DFT results

Calculations on a (11$\bar{2}$0) slab of TiVC$_2$ (No. 194) (6.0 Å slab) with SevenNet-l3i5 (machine-learned potential) yield a surface energy σ of 2.5 J m⁻².

With HISS, we obtain for a (11$\bar{2}$0) slab of Co$_5$Cu (No. 187) (3.7 Å slab) (remark: doubtful: it includes the strain energy of another functional's geometry) a surface energy σ of 1.3 J m⁻².

Calculations on the (010) surface of NbPtGe (Pnma) (7.9 Å film) with MACE-MPA-0 (machine-learned potential) yield a surface energy σ of 1.8 J m⁻².

With GGA-PBEsol, we obtain for the (010) surface of Cs2CaClI3 (Immm) (9.1 Å film) a surface energy σ of 0.1 J m⁻².

With HSE12, we obtain for a (10$\bar{1}$0) slab of FeNi$_2$ (No. 189) (17.6 Å slab) (remark: doubtful: it includes the strain energy of another functional's geometry) a surface energy σ of 1.4 J m⁻².

Calculations on a (1 0 0) slab of Ga$_4$GeSb$_2$Te (No. 121) (15.1 Å slab) with HISS (remark: doubtful: it includes the strain energy of another functional's geometry) yield a surface energy σ of 0.9 J m⁻².

Calculations on a (1 0 0) slab of Cs$_2$VF$_4$ (No. 139) (4.2 Å slab) with GGA-PBEsol (remark: not the ground state) yield a surface energy σ of 0.3 J m⁻².

Calculations on a (0 1 0) slab of Au$_3$Sb$_2$ (No. 55) (12.6 Å slab) with r²SCAN yield a surface energy σ of 0.5 J m⁻².

With r²SCAN, we obtain for a (10$\bar{1}$0) slab of TaNbN$_2$ (No. 189) (5.9 Å slab) a surface energy σ of 3.2 J m⁻².

With SevenNet-l3i5 (machine-learned potential), we obtain for a (11$\bar{2}$0) slab of Cr$_4$AlGeC$_2$ (No. 187) (7.1 Å slab) a surface energy σ of 2.3 J m⁻².

Calculations on the (110) surface of MgRhSb (F-43m) (8.7 Å film) with GGA-PBEsol yield a surface energy σ of 1.1 J m⁻².

Calculations on the (0001) facet of cesium thorium iodide (Cs2ThI6) (P-3m1, no. 164) (6.8 Å film) with MACE-MPA-0 (machine-learned potential) yield a surface energy σ of 0.0 J m⁻².

With DFT-LDA, we obtain for a (1 0 1) slab of Ta$_4$Mo (No. 139) (9.5 Å slab) (remark: doubtful: it includes the strain energy of another functional's geometry) a surface energy σ of 3.4 J m⁻².

Calculations on the (001) surface of TaPt3Ni (C2/c) (6.7 Å film) with EAM (force field) yield a surface energy σ of 2.0 J m⁻².

With r²SCAN, we obtain for a (0 0 1) slab of AuAg (No. 51) (15.0 Å slab) a surface energy σ of 0.9 J m⁻².

Calculations on a (0 1 0) slab of IrNi$_5$ (No. 8) (6.4 Å slab) with r²SCAN yield a surface energy σ of 2.4 J m⁻².

Calculations on a (11$\bar{2}$0) slab of Sr$_2$Zn$_2$GeSn (No. 187) (8.9 Å slab) with r2SCAN+rVV10 yield a surface energy σ of 1.0 J m⁻².

With MACE-MPA-0 (machine-learned potential), we obtain for a (10$\bar{1}$0) slab of MgIn$_2$P$_2$ (No. 194) (6.8 Å slab) a surface energy σ of 0.8 J m⁻².

With SCAN+rVV10, we obtain for the (110) surface of WIr2Al (P4/mmm) (4.0 Å film) (remark: doubtful: it includes the strain energy of another functional's geometry) a surface energy σ of 3.4 J m⁻².

Calculations on the (100) surface of Ga2Sn2Bi (P4/mbm) (12.8 Å film) with GGA-PBEsol yield a surface energy σ of 0.4 J m⁻².

With r²SCAN, we obtain for a (1 0 0) slab of calcium nitride (Ca$_3$N$_2$) (No. 12) (12.1 Å slab) a surface energy σ of 0.9 J m⁻².

Calculations on a (0 0 1) slab of silver orthosilicate (Ag$_4$SiO$_4$) (No. 86) (9.3 Å slab) with r2SCAN+SOC (remark: doubtful: it includes the strain energy of another functional's geometry) yield a surface energy σ of 0.7 J m⁻².

Calculations on a (10$\bar{1}$0) slab of CdCo$_2$F$_6$ (No. 162) (9.0 Å slab) with r²SCAN yield a surface energy σ of 0.8 J m⁻².

With GGA-PBEsol, we obtain for a (1 0 0) slab of Mg$_2$Cd$_3$Te$_5$ (No. 119) (6.9 Å slab) a surface energy σ of 0.3 J m⁻².

Calculations on a (1 0 0) slab of SrCaZnAs$_2$ (No. 36) (8.5 Å slab) with HSE yield a surface energy σ of 0.9 J m⁻².

Calculations on a (1 1 0) slab of MgZr$_2$Mo (No. 123) (7.2 Å slab) with r2SCAN+SOC yield a surface energy σ of 1.7 J m⁻².

With GGA-PBEsol, we obtain for a (11$\bar{2}$0) slab of PdAuNiSn$_2$ (No. 156) (8.7 Å slab) a surface energy σ of 1.0 J m⁻².

With r2SCAN+D3(BJ), we obtain for a (11$\bar{2}$0) slab of MgTi$_2$C (No. 166) (6.1 Å slab) (remark: doubtful: it includes the strain energy of another functional's geometry) a surface energy σ of 2.5 J m⁻².

With HSE, we obtain for a (0 1 0) slab of Pb$_4$O$_2$SBr$_2$ (No. 12) (4.1 Å slab) a surface energy σ of 0.2 J m⁻².

Calculations on a (1 0 1) slab of MnRh$_5$In$_4$ (No. 123) (12.4 Å slab) with GGA-PBEsol yield a surface energy σ of 2.1 J m⁻².

Calculations on a (11$\bar{2}$0) slab of BaIrPtO$_6$ (No. 149) (7.9 Å slab) with HSE yield a surface energy σ of 1.1 J m⁻².

Calculations on a (1 0 0) slab of Ga$_5$As$_2$Sb$_3$ (No. 119) (4.2 Å slab) with GAM (remark: doubtful: it includes the strain energy of another functional's geometry) yield a surface energy σ of 0.3 J m⁻².